[hybrid DFT (HSE06)] AuNiBi2 (P-3m1), (10-10) surface, 7.5 Å film: density of states within about 0.2 eV of the Fermi energy = 0.355 states/eV per atom
[r2SCAN+SOC] ZrNb2Mo (P4/mmm), (110) surface, 4.6 Å film: density of states within about 0.2 eV of the Fermi energy = 1.311 states/eV per atom
[hybrid DFT (HSE06)] NbV2Ga2 (001) surface (C2/m, No. 12), 14.5 Å film (remark: doubtful: the cells may be in different spin or electronic states, so their differences needn't come from the stated change): density of states within about 0.2 eV of the Fermi energy = 0.467 states/eV per atom
[HSE12s] Sc3Pt4In (10-10) surface (R-3m, No. 166), 5.3 Å film: density of states within about 0.2 eV of the Fermi energy = 0.425 states/eV per atom
[r2SCAN+SOC] Ru5Pt4 (001) surface (I4/mmm, No. 139), 5.7 Å film: density of states within about 0.2 eV of the Fermi energy = 1.158 states/eV per atom
[HISS] HfNiAuAl (10-10) surface (P-3m1, No. 164), 11.0 Å film: density of states within about 0.2 eV of the Fermi energy = 0.412 states/eV per atom
[hybrid DFT (HSE06)] fluorite-type PtAl2 (Fm-3m), (311) surface, 7.1 Å film: density of states within about 0.2 eV of the Fermi energy = 0.419 states/eV per atom
[DFT-PBEsol] Ir2Co (C2/m): density of states within about 0.2 eV of the Fermi energy = 1.173 states/eV per atom, spin polarization P close to the Fermi level = -2.55 %, maximum site-projected spin moment = 1.414 μB
[HISS+SOC] Ta4NbW (P4/mmm, No. 123): density of states within about 0.2 eV of the Fermi energy = 0.875 states/eV per atom
[DFT-PBEsol] Mn4AlC2As (P-6m2), (11-20) surface, 5.8 Å film: density of states within about 0.2 eV of the Fermi energy = 0.753 states/eV per atom, spin polarization P close to the Fermi level = -33.63 %, maximum site-projected spin moment = 2.029 μB
[DFT-PBEsol] Ba2Pd6AlSb (R-3m), (11-20) surface, 6.8 Å film (remark: doubtful: the cells may differ in a second way, such as a distortion that only some of them made, so their differences needn't come from the stated change): density of states within about 0.2 eV of the Fermi energy = 0.448 states/eV per atom
[DFT-PBEsol] YAu2Ga2 (P4/nmm): density of states within about 0.2 eV of the Fermi energy = 0.481 states/eV per atom
[MS-B86bl] Ba2Al (110) surface (C2/m, No. 12), 8.8 Å film: density of states within about 0.2 eV of the Fermi energy = 1.188 states/eV per atom
[HSE03] ZrIrCu (Cmcm), (100) surface, 4.2 Å film: density of states within about 0.2 eV of the Fermi energy = 0.531 states/eV per atom
[DFT (LDA)] SrPtAl2 (11-20) surface (R-3m, No. 166), 10.8 Å film (remark: doubtful): density of states within about 0.2 eV of the Fermi energy = 0.753 states/eV per atom
[DFT (r2SCAN)] hcp ruthenium (10-11) surface (P6_3/mmc, No. 194), 6.1 Å film: density of states within about 0.2 eV of the Fermi energy = 1.394 states/eV per atom